| Formula | System | Functional | Remark | Core-level Hf 4f7/2 binding energy (from the vacuum level of the adsorbate-free surface, calibrated to one measured line) [eV] |
|---|---|---|---|---|
| bare monoclinic HfO2(001) | surface Hf atom (bonded to 6 O; 0.9 Å below the adsorbate-free surface's top heavy atom) beside reacted BF3 (split into BF2 (on Hf and O) and F (on Hf)), coverage 0.95 per nm² | PBEsol ΔSCF on r2SCAN+rVV10 geometries | its lab check passed, but had no case like this; the surface is metastable, as it has a lower form; its calibration, in a metal, may not carry over; other products may be lower; less sure for a transition metal in a compound | 21.91 |